First-principles data

With PET-MAD-S 1.6 (machine-learned potential), we obtain for Pt2PN3 in P21 (remark: without LO-TO splitting) a highest optical phonon frequency at Γ of 886 cm-1.
With HSE06+D3(BJ), we obtain for C16H16N2S4 in P-1 a calculated VBM–CBM gap of 2.86 eV.
With PET-OMat-S (machine-learned potential), we obtain for SiCoGe in Pnma (+1% uniaxial deformation along [010]) an atomic volume of 14.5 Å3/atom.
Calculations on Hf8Ru3Zn in P4/mmm with PBEsol yield a density of states within about 0.4 eV of the Fermi energy of 0.844 states/eV per atom, a G_VRH of 74.68 GPa, an E_Hill of 192.0 GPa, a C11 of 274.3 GPa, a C12 of 92.56 GPa and a C13 of 105.5 GPa.
Calculations on Sr2Ni2SnSi3 in Cm (+1.5% uniaxial strain along [100]) with HSE06 yield a calculated VBM–CBM gap of 0.00 eV.
With PET-OMAD-S (machine-learned potential), we obtain for Pd6AlSb in Cmmm an atomic volume of 15.0 Å3/atom.
With r2SCAN, we obtain for TaCoGe2 in P4/nmm a mass density of 11.00 g cm⁻³, a mean nearest-neighbor separation of 2.500 Å, a unit-cell edge length a of 3.688 Å, a c-axis lattice parameter of 8.551 Å and an average nearest-neighbor distance at the 12-coordinate Ta site of 2.790 Å.
With r2SCAN0, we obtain for FeBi2F8 in C2/m (+1.5% biaxial strain in the (001) plane, other dimensions held) a total magnetic moment per atom of 0.36 μB per atom.